Computed values

HSE06 + SOC gives conduction-band electrons in high-temperature barium metasilicate a Seebeck coefficient α for a doping density of 1e+18/cm³ at 600 K of -476 μV/K, a Seebeck coefficient α for a doping density of 1e+19/cm³ at 600 K of -281 μV/K and a Seebeck coefficient α for a doping density of 1e+20/cm³ at 600 K of -113 μV/K.